compound, space group, system, theory, remark, result
cubic BaTiO3, Pm-3m, -, PBE, doubtful: the differences between the cells may be largely numerical noise or rounding, directional harmonic mean hole mass ⟨1/m_h*⟩⁻¹ 1.134 m_0
MgMnSe2, P-4m2, -, PBE, -, magnetic moment per atom 0.00 μB/atom
Hf2VPtSi4, Pm, +2% [100] uniaxial strain, SCAN, -, density of states within about 0.2 eV of the Fermi energy 0.463 states/eV per atom
Al4P3As, Amm2, "+2.4% strain along the [010] axis, no transverse cell relaxation", r²SCAN, -, static dielectric constant 9.8
MgZn3Se4, R-3m, -, SevenNet-l3i5 (machine-learned potential), -, lowest optical-branch frequency at the BZ center (negative for an imaginary mode) -70.41 1/cm
Al3RhN, Pm-3m, -, LDA, -, bulk elastic modulus 187 GPa
La2FeAlO6, P4/mmm, -, PBE, -, density of states within about 0.2 eV of the Fermi energy 0.254 states/eV per atom; degree of spin polarisation around E_F -56.15 %
Nb6AlSiC4, P-6m2, under +4.5% shear between [11-20] and [1-100], r²SCAN, -, density of states within about 0.4 eV of the Fermi energy 0.357 states/eV per atom; strain energy E_s 9.900 meV per atom; σ_shear 5.318 GPa
SnPbSSe, R3m, -, GW (G₀W₀@PBE), "doubtful: the step to a band edge, which was taken from another method's bands, may not hold here", calculated E_gap 0.00 eV
AlB2N3, C2/m, -, rev-vdW-DF2, doubtful, directional harmonic mean hole mass ⟨1/m_h*⟩⁻¹ 1.132 m_0
ScInO3, R3c, at 3 GPa, PBEsol, -, relative volume variation -1.660 %
Ge3Si7, R3m, -1.6% (010) biaxial strain, PBEsol, -, cell length c 46.93 angstrom; mass density 3.370 g cm⁻³; mean NN distance 2.347 angstrom; shortest Si–neighbor distance in the first coordination shell 2.325 angstrom; longest center-to-vertex distance in the Si coordination polyhedron 2.384 angstrom; strain perpendicular to the (010) plane 0.895 %
K3ClI2, P-3m1, +2.4% (11-20) biaxial strain, MACE-MPA-0 (machine-learned potential), -, strain energy E_s 3.166 meV per atom; half-trace of the in-plane stress tensor (compression negative) 0.503 GPa
Cs2K4Mn2O7, Pc, -, r²SCAN, -, "calculated lowest unoccupied minus highest occupied band energy on the Brillouin-zone sampling grid (can exceed the band gap, 0 if smaller than 0.1 eV) 1.03 eV"
Ba2HfTiO6, Fm-3m, -, PBE, -, volume 13.8 Å³ per atom
PtNiGeSi, Pmn21, +0.8% biaxial strain in the (100) plane, PW91, -, calculated E_gap 0.00 eV